Calculated properties

Compound, Case, Method, Remark, 0 K thermochemical limit for the reaction [eV]
the gas-phase dissociative electron attachment e⁻ + NbF5(NHMe2) → NbF4(NHMe2)⁻ + F, -, PBE0-D3(BJ)//ωB97X-D3(BJ), not checked against measurements; a ground state's spin is unsure, 4.79
gas-phase dissociative electron attachment e⁻ + Hnacnac → CH3NC(CH3)CHCCH3 + NHMe⁻, "parent molecule: N,N'-dimethyl-2,4-pentanediimine (enamine)", CCSD(T)//ωB97X-D3(BJ), not checked against measurements, 3.95